Simulation summary

Formula, Symmetry, Case, Theory, Remark, Result, expt.
Co4AlGe3, R3, -, r2SCAN, -, mean energy of a set of vacancies 0.59 eV, -
SnCdCu2Te2Se2, Fmm2, "neutral Te monovacancy, at the Te-rich extreme", r²SCAN+rVV10, -, formation energy 1.49 eV, -
Mg8O9, R-3m, -, r2SCAN, -, formation energy -2.66 eV per atom, -
CaAs2P, C2/m, -, r²SCAN+rVV10, -, net magnetic moment 0.00 μB per atom, -
Tl2Re3Se6, C2/c, -, r²SCAN+rVV10, -, density 9.10 g/cm³; energy above competing phases -65 meV/atom; cohesive energy 4.58 eV/atom, -
BaZnPF, P4/nmm, -, HSE06+D3, -, net magnetic moment 0.00 μB per atom, -
wurtzite-stannite ZnCu2GeS4, Pmn21, -, r2SCAN, -, density 4.41 g/cm³; energy above competing phases 6 meV/atom; cohesive energy 3.68 eV/atom, density 4.37 g/cm³ (orthorhombic)
SrErF5, C2/c, -, r²SCAN+rVV10, -, shear modulus 40 GPa; Young's modulus 105 GPa, -
Al6Zr10O, P-31m, -, r2SCAN, -, largest atomic moment 0.24 μB; magnetisation 0.00 T; size of the spin polarisation at Fermi level 0.00 %; lead of parallel spins over the best other order -5 meV per magnetic atom, -
PtUSi, C2/m, -, r2SCAN, -, net magnetic moment 0.00 μB per atom, -
MnN2O6, Pa-3, -, HSE06, -, computed least direct gap 4.36 eV, -
MgBa2F6, I4/mmm, -, r2SCAN, -, density 5.14 g/cm³; energy above competing phases 7 meV/atom; cohesive energy 5.30 eV/atom, -
Bi2SrO6, P-31m, -, HSE06, -, computed least direct gap 3.05 eV; computed band gap with spin-orbit coupling 2.96 eV; density 6.97 g/cm³; energy above competing phases 24 meV/atom, optical gap 2.0 eV (diffuse reflectance)
PbGe7, P-43m, -, r²SCAN+rVV10, -, shear modulus 43 GPa; Young's modulus 105 GPa, -
NaSc3S4, R-3m, -, r2SCAN, -, mean surface energy of the equilibrium shape 0.55 J/m²; flatness of the equilibrium shape 1.049; elongation of the equilibrium shape 1; sphericity of the equilibrium shape 0.83; formation energy of a 5 nm particle -1.971 eV per atom, -
AlGa7Ag16B8S32, I-4, (102) facet, r2SCAN, -, surface energy 0.43 J/m², -
Ni16Mn6As7, Fm-3m, -, r2SCAN, -, bulk modulus 172 GPa, -
Ta2LaGe2, I4/mmm, -, r²SCAN+rVV10, -, formation energy -0.61 eV per atom, -
GaTa3C, Cmcm, -, "r²SCAN, Reuss's bound at 300 K", -, Reuss bulk modulus at 300 K by r2SCAN 224.7 GPa, -
BiAuPd2, P4/mmm, -, r²SCAN+rVV10, -, volume 18.1 Å³ per atom, -
CuGaTeS, I212121, (102) surface, RPBE, relaxed again to a volume 9% larger than its try's, adsorption energy of C by RPBE 4.15 eV, -
Ga3AsTeSe2, Cm, -, r²SCAN+rVV10, -, binding energy of a hydrogen-like donor 10.9 meV; orbital radius of a hydrogen-like donor 54.4 Å; static permittivity that screens a point charge 12.1, -
TaLaBa2O6, C2/m, -, r2SCAN, -, formation energy -3.39 eV per atom, -
Mo3RaTe3, P63/m, -, r²SCAN+rVV10, -, density 7.92 g/cm³; cohesive energy 4.58 eV/atom, -
Zn4O9As2, P21/c, -, r²SCAN+rVV10, -, net magnetic moment 0.00 μB per atom, -
Zr2Fe3Ge, P63/mmc, -, PBEsol, the magnetic order is undecided, largest atomic moment 1.58 μB; magnetisation 0.54 T; size of the spin polarisation at Fermi level 4 %; lead of parallel spins over the best other order 3 meV per magnetic atom, -
CrGe2, P6222, -, r2SCAN, -, net magnetic moment 0.00 μB per atom, -
In2HgEr, Cmcm, -, r²SCAN+rVV10, -, volume 23.2 Å³ per atom, -
Bi3Ba5O, I4/mcm, -, r2SCAN, -, density 6.25 g/cm³; energy above competing phases 3 meV/atom; cohesive energy 3.78 eV/atom, -
VIn24Si11S36, P1, -, r2SCAN, the magnetic order is undecided, net magnetic moment 0.01 μB per atom, -
SnRhNb half-Heusler, -, H interstitial, "the study of a defect (r²SCAN+rVV10, against HSE06's band edges)", -, "defect's formation energy in mid-gap, under the growth that favours it 1.09 eV", -
NbCuTe2, P21/m, (10-1) facet, RPBE, -, adsorption energy of H by RPBE 0.43 eV; adsorption energy of OH by RPBE 0.11 eV; adsorption energy of H less that of OH by RPBE 0.31 eV, -